{"formula": "amorphous indium gallium oxide with an atomic In:Ga ratio of 1:2", "case": "O vacancy (charge +1)", "xc": "r2SCAN", "remark": "not checked against measurements; a learned potential made the glass; such forms are almost never the stable ones; some sites may ionize in a larger cell", "standard deviation of the whole ESR pattern from In, Ga and H hyperfine splittings (mean over 28 sites) [mT]": 174.6, "standard deviation of the whole ESR pattern from In, Ga and H hyperfine splittings (lowest of 28 sites) [mT]": 51.7, "standard deviation of the whole ESR pattern from In, Ga and H hyperfine splittings (highest of 28 sites) [mT]": 638.6, "scatter (1σ) of the standard deviation of the whole ESR pattern from In, Ga and H hyperfine splittings (over 28 sites) [mT]": 143.9}
{"formula": "amorphous gallium zinc oxide with an atomic Ga:Zn ratio of 2:1", "case": "O vacancy holding one H (charge 0; as H on metal; the missing O was bonded to 2 Ga and 1 Zn; nearest metals Ga at 1.6 Å, Zn at 1.8 Å, Ga at 3.0 Å, Zn at 3.3 Å and Ga at 3.4 Å)", "xc": "HSE06 on r2SCAN geometries", "remark": "not checked against measurements; a learned potential made the glass; this form is never the stable one in HSE06", "standard deviation of the whole ESR pattern from In, Ga and H hyperfine splittings [mT]": 66.4, "standard deviation of the whole ESR pattern from In, Ga and H hyperfine splittings (without the nucleus that adds most) [mT]": 33.4, "participation ratio of the spin (as a share of a cell of about 170 atoms)": 0.041}
{"formula": "underdense amorphous InGaZnO₄ of density 5.53 g/cm³", "case": "O vacancy holding one H (charge 0; as H on metal; the missing O was bonded to 1 Ga and 2 Zn; nearest metals Zn at 1.6 Å, Zn at 1.8 Å, Ga at 2.2 Å, Zn at 3.3 Å and Ga at 3.3 Å)", "xc": "HSE06 on r2SCAN geometries", "remark": "not checked against measurements; a learned potential made the glass; this form is never the stable one in HSE06", "standard deviation of the whole ESR pattern from In, Ga and H hyperfine splittings [mT]": 133.1, "standard deviation of the whole ESR pattern from In, Ga and H hyperfine splittings (without the nucleus that adds most) [mT]": 6.1, "participation ratio of the spin (as a share of a cell of about 170 atoms)": 0.023}
{"formula": "amorphous phase of In-Ga-Zn-O with 2:1:2 cation stoichiometry", "case": "O vacancy with one H 3.8 Å away (charge 0; as H on metal; the missing O was bonded to 2 In and 1 Zn; the metals nearest to the vacant site are Zn at 1.6 Å, Ga at 1.8 Å, Zn at 2.2 Å, Zn at 3.1 Å and In at 3.1 Å)", "xc": "LAK on r2SCAN geometries", "remark": "not checked against measurements; a learned potential made the glass; this form is never the stable one in HSE06", "standard deviation of the whole ESR pattern from In, Ga and H hyperfine splittings [mT]": 60.5, "standard deviation of the whole ESR pattern from In, Ga and H hyperfine splittings (without the nucleus that adds most) [mT]": 4.6, "participation ratio of the spin (as a share of a cell of about 160 atoms)": 0.049}